Simulation summary

Task: estimate the PET-OMat-S (machine-learned potential) result for SnAs(100) surface [I4mm, tetragonal] (film 9.9 angstroms in thickness).
Answer: surface energy γ 0.4 J m-2

Task: estimate the PBEsol result for ScAcTeO₆(112̄0) surface [P312, trigonal] (film 5.4 angstroms in thickness).
Answer: surface energy γ 1.1 J m-2